When interstitial H near the interface of SiO2 on relaxed Si0.25Ge0.75(001) (1.0 Å into the amorphous SiO2 from interface 2, bonded to 1 Ge + 1 Si at charge +1, bonded to 1 Si at charge -1) is calculated with HSE06 (remark: one site in one model; a metastable level; this method missed its lab check; includes rebonding), the vertical level above valence band of Si0.25Ge0.75 (charge +1 to 0) is 0.95 eV, the relaxation energy after the vertical transition (charge +1 to 0) is 0.38 eV, the vertical level above valence band of Si0.25Ge0.75 (charge 0 to +1) is 0.00 eV, the relaxation energy after the vertical transition (charge 0 to +1) is 0.57 eV and the mass-weighted displacement ΔQ between the charge states (+1/0) is 4.7 amu^½ Å.